K2Ag2Au [Immm] by DFT-r2SCAN => plasma frequency ωp 4.04 eV, r.m.s. Fermi speed 8.71 ×10⁵ m/s, interconnect figure of merit ρλ 27.0 ×10⁻¹⁶ Ω m², minimum unscreened plasma frequency 2.87 eV, ωp,max 4.69 eV, resistivity scaling figure of merit ρλ for the best axis 22.4 ×10⁻¹⁶ Ω m²